crystal & case & functional & remark & result \\
\hline
bare Si(111), with adatoms and rest atoms (2×2) & Cl atom (in Cl3Hf; bonded to Hf; one of 3 alike) of reacted HfCl4 (split into Cl3Hf (on Si) and Cl (on Si)), θ = 0.65 nm⁻² & PBEsol ΔSCF on r²SCAN+rVV10 geometries & its lab check passed, but had no case like this; the real surface's full reconstruction is left out; other products may be lower & core-level Cl 2p3/2 binding energy (from the vacuum level of the adsorbate-free surface, calibrated to one measured line) 203.42 eV \\
hydroxylated α-Al2O3(0001), with 15.3 bridging OH per nm² & Cl atom (bonded to Ga; accepting 2 H bonds from O; one of 3 alike) of intact adsorbed GaCl3, coverage 0.73 per nm² & HSE06 ΔSCF on r²SCAN+rVV10 geometries & its lab check passed, but had no case like this & core-level Cl 2p3/2 binding energy (from the vacuum level of the adsorbate-free surface, calibrated to one measured line) 203.71 eV \\
($\bar{1}$11)-oriented monoclinic HfO$_{2}$ after surface hydroxylation (2.3 × 10¹⁴ terminal and 2.3 × 10¹⁴ bridging OH groups/cm²) & Cl atom (in Cl4Mo; bonded to Mo, and to Hf of the surface; Cl-Mo 2.61 Å, Cl-surface Hf 2.57 Å) of the adsorbed product of the step O-H* + MoCl5 → O-MoCl4* + HCl, θ = 0.76 nm⁻² & r²SCAN ΔSCF on r²SCAN+rVV10 geometries & its lab check passed, but had no case like this; the product may have lower forms & core-level Cl 2p3/2 binding energy (from the vacuum level of the adsorbate-free surface, calibrated to one measured line) 203.37 eV \\
(101)-oriented α-cristobalite SiO$_{2}$ with a single-silanol surface concentration of 4.9 × 10¹⁴ cm⁻² & Cl atom (in Cl2HHfO; bonded to Hf; one of 2 alike) of the adsorbed product of the step O-HfCl3* + H2O → O-HfCl2(OH)* + HCl (earlier: HfCl4 binds at O-H and loses Cl as HCl), θ = 0.61 nm⁻² & r²SCAN ΔSCF on r²SCAN+rVV10 geometries & its lab check passed, but had no case like this; the product may have lower forms & core-level Cl 2p3/2 binding energy (from the vacuum level of the adsorbate-free surface, calibrated to one measured line) 204.92 eV \\
Si$_{0.5}$Ge$_{0.5}$(100)-(2×1) slab whose dimer atoms each carry one H & Cl atom (in ClOS; bonded to S) of reacted SOCl2 (split into ClOS (on Si) and Cl (on Ge)), θ = 0.82 nm⁻² & HSE06 ΔSCF on r²SCAN+rVV10 geometries & its lab check passed, but had no case like this; one random arrangement of the alloy; other products may be lower; less sure, as electrons probably drifted into a level that the hole pulls down & core-level Cl 2p3/2 binding energy (from the vacuum level of the adsorbate-free surface, calibrated to one measured line) 204.30 eV \\
(0001) surface of β-Si$_{3}$N$_{4}$ with NH$_{2}$ and NH coverages of 6.0 and 6.0 nm⁻² & Cl atom (in Cl3H3MoN2; bonded to Mo; one of 3 alike) of the adsorbed product of the step N-MoCl4* + N2H4 → N-MoCl3(NHNH2)* + HCl (earlier: MoCl5 binds at N-H and loses Cl as HCl), θ = 0.67 nm⁻² & HSE06 ΔSCF on r²SCAN+rVV10 geometries & its lab check passed, but had no case like this; the product may have lower forms & core-level Cl 2p3/2 binding energy (from the vacuum level of the adsorbate-free surface, calibrated to one measured line) 201.91 eV \\
uncovered (0001) face of ruthenium & Cl atom (in C2H6ClSi; bonded to Si, and to Ru of the surface) of reacted SiMe2Cl2 (split into C2H6ClSi (on Ru) and Cl (on Ru)), θ = 0.99 nm⁻² & RPBE ΔSCF on r²SCAN+rVV10 geometries & its lab check passed, but had no case like this; other products may be lower & core-level Cl 2p3/2 binding energy (from the Fermi level, calibrated to one measured line) 198.97 eV \\
bare NiSi (010) substrate (Pnma axes, b < a, c) & Cl atom (bonded to Hf, and to Ni of the surface; one of 2 alike) of intact adsorbed HfCl4, θ = 0.89 nm⁻² & r²SCAN ΔSCF on r²SCAN+rVV10 geometries & its lab check passed, but had no case like this; the thin slab distorts; the surface is metastable, as it has a lower form & core-level Cl 2p3/2 binding energy (from the Fermi level, calibrated to one measured line) 198.96 eV \\
bare Mo(110) & Cl atom (bonded to 3 Mo of the surface; one of 2 alike) of reacted SOCl2 (split into S (on Mo), O (on Mo) and 2 × Cl (on Mo)), coverage 0.89 per nm² & PBEsol ΔSCF on r²SCAN+rVV10 geometries & other products may be lower & core-level Cl 2p3/2 binding energy (from the Fermi level, calibrated to one measured line) 199.41 eV \\
uncovered (111) face of iridium & Cl atom (in Cl2In; bonded to In, and to Ir of the surface) of reacted InCl3 (split into Cl2In (on Ir) and Cl (on Ir)), θ = 0.98 nm⁻² & RPBE ΔSCF on r²SCAN+rVV10 geometries & its lab check passed, but had no case like this; other products may be lower & core-level Cl 2p3/2 binding energy (from the Fermi level, calibrated to one measured line) 197.77 eV \\
uncovered (111) face of copper & Cl atom (bonded to 3 Cu of the surface) of reacted SiCl4 (split into Cl3Si (on Cu) and Cl (on Cu)), θ = 1.14 nm⁻² & RPBE ΔSCF on r²SCAN+rVV10 geometries & its lab check passed, but had no case like this; other products may be lower & core-level Cl 2p3/2 binding energy (from the Fermi level, calibrated to one measured line) 198.38 eV \\
clean RuAl(110) surface & Cl atom (bonded to Al and 2 Ru of the surface; one of 2 alike) of reacted NbCl5 (split into Cl3Nb (on Al and Ru) and 2 × Cl (on Al and Ru)), θ = 1.00 nm⁻² & RPBE ΔSCF on r²SCAN+rVV10 geometries & its lab check passed, but had no case like this; other products may be lower & core-level Cl 2p3/2 binding energy (from the Fermi level, calibrated to one measured line) 198.86 eV \\
uncovered (111) face of rhodium & Cl atom (bonded to Nb) of intact adsorbed NbCl5, θ = 1.01 nm⁻² & RPBE ΔSCF on r²SCAN+rVV10 geometries & its lab check passed, but had no case like this; at best metastable, as a reacted form is lower; a charge-transfer final state, so the main line may lie higher & core-level Cl 2p3/2 binding energy (from the Fermi level, calibrated to one measured line) 197.55 eV \\
clean AlN(10$\bar{1}$0) surface & Cl atom (bonded to Mo, and to Al of the surface) of intact adsorbed MoO2Cl2, θ = 1.08 nm⁻² & r²SCAN ΔSCF on r²SCAN+rVV10 geometries & its lab check passed, but had no case like this; partly dissociated, with a bond stretched by over 18%; at best metastable, as a reacted form is lower & core-level Cl 2p3/2 binding energy (from the vacuum level of the adsorbate-free surface, calibrated to one measured line) 204.20 eV \\
clean anatase TiO$_{2}$(101) & Cl atom (in Cl3MoO; bonded to Mo; Cl-Mo 2.29 Å) of reacted MoOCl4 (split into Cl3MoO (on O and Ti) and Cl (on Ti)), θ = 0.86 nm⁻² & HSE06 ΔSCF on r²SCAN+rVV10 geometries & its lab check passed, but had no case like this; other products may be lower & core-level Cl 2p3/2 binding energy (from the vacuum level of the adsorbate-free surface, calibrated to one measured line) 204.32 eV \\
pristine CoSi$_{2}$(111) terminated by a complete Si–Co–Si triple layer & Cl atom (in Cl5Si2; bonded to Si; one of 5 alike) of reacted Si2Cl6 (split into Cl5Si2 (on Co) and Cl (on Co and Si)), θ = 0.91 nm⁻² & RPBE ΔSCF on r²SCAN+rVV10 geometries & its lab check passed, but had no case like this; other products may be lower; a charge-transfer final state, so the main line may lie higher & core-level Cl 2p3/2 binding energy (from the Fermi level, calibrated to one measured line) 199.12 eV \\